MACE-MPA-0 (machine-learned potential) predicts that MnW3Co2Ni2 (Fmm2, No. 42) has a bulk modulus B of 235 GPa.

PET-OMat-S (machine-learned potential) gives CoRh2Ir (Pmm2, No. 25) a bulk modulus B of 221 GPa.

GFN1-xTB (tight binding) gives Ge5Si7 (Cm, No. 8) a bulk modulus B of 79 GPa.

Stillinger-Weber (force field) gives Zn4Hg4S4Te3Se (P3m1, No. 156) a bulk modulus B of 68 GPa.

GGA-PBEsol gives KRbHfCl6 (F-43m, No. 216) a bulk modulus B of 17 GPa.

PET-OMAD-S (machine-learned potential) predicts that ordered Mo0.75W0.25Si2 (Immm, No. 71) has a bulk modulus B of 205 GPa.

GGA-PBEsol predicts that Pb6SeSTe4 (Cmmm) has a bulk modulus B of 47 GPa.

PET-OMat-S (machine-learned potential) predicts that Hf2CoNiPt2Si4 (Cm, No. 8) has a bulk modulus B of 181 GPa.

PET-OMat-S (machine-learned potential) gives Ni6PGa2 (P-62m, No. 189) a bulk modulus B of 167 GPa.

PET-MAD-S 1.6 (machine-learned potential) gives Sn3SiSSe7 (P1, No. 1) a bulk modulus B of 17 GPa.

PET-OMAD-S+D3(BJ) (machine-learned potential) gives ordered Zn0.75Cd0.25Se (P-43m, No. 215) a bulk modulus B of 64 GPa.

MACE-MPA-0 (machine-learned potential) gives In2Ga2PAs2Sb (Pm, No. 6) a bulk modulus B of 53 GPa.

SevenNet-l3i5+D3(BJ) (machine-learned potential) gives SiSe2 (I-42d) a bulk modulus B of 26 GPa.

GGA-PBE gives NbCoPb (F-43m, No. 216) a bulk modulus B of 146 GPa.

GGA-PBE gives Ca2Be4As3P (Cm) a bulk modulus B of 73 GPa.

PET-OMat-S (machine-learned potential) gives TaAl12 (Im-3, No. 204) a bulk modulus B of 83 GPa.

EAM (force field) predicts that TiAg3 (Imm2, No. 44) has a bulk modulus B of 110 GPa.

GGA-PBEsol gives Cd2Zn2SeS3 (Fmm2, No. 42) a bulk modulus B of 66 GPa.

MACE-MPA-0 (machine-learned potential) gives Lu2TaNbO8 (P2) a bulk modulus B of 112 GPa.

DFT-LDA predicts that ordered Sn0.125Ge0.125Si0.75 (Cm, No. 8) has a bulk modulus B of 86 GPa.

PET-OMat-S (machine-learned potential) gives SrAg2AlSb (I4mm) a bulk modulus B of 51 GPa.

GGA-PBEsol predicts that AlIn3AsSb3 (Amm2, No. 38) has a bulk modulus B of 47 GPa.

SevenNet-0 (machine-learned potential) gives rock salt yttrium monophosphide (Fm-3m, No. 225) a bulk modulus B of 88 GPa.

PET-MAD-S 1.6 (machine-learned potential) predicts that Ta3NbSi4C8 (P3m1, No. 156) has a bulk modulus B of 210 GPa.

MACE-MPA-0+D3(BJ) (machine-learned potential) predicts that Ge2PbSiN4O2 (P1, No. 1) has a bulk modulus B of 63 GPa.

MACE-MPA-0 (machine-learned potential) predicts that Be3B2O6 (P42/mnm) has a bulk modulus B of 194 GPa.

GFN1-xTB (tight binding) predicts that Ge18SnSi (Cm) has a bulk modulus B of 69 GPa.

PET-OMAD-S (machine-learned potential) predicts that Ta6AsP5 (P-62m, No. 189) has a bulk modulus B of 193 GPa.

DFT-LDA gives Pb4TeS3 (Pm-3m) a bulk modulus B of 61 GPa.

GGA-PBE predicts that PbSn4SeTe4 (I4/mmm, No. 139) has a bulk modulus B of 45 GPa.

PET-MAD-S 1.6 (machine-learned potential) predicts that Hf2Zr3TaN6 (P3m1, No. 156) has a bulk modulus B of 225 GPa.

PET-OMat-S (machine-learned potential) gives RuFe2Ni (P4/mmm) a bulk modulus B of 163 GPa.